DFT results

Crystal, Symmetry, Functional, Density of states within about 0.2 eV of the Fermi level [states/eV per atom]
Ca-Ir-Pb compound Ca2Ir3Pb, R-3m, rMS-RPBEl, 0.945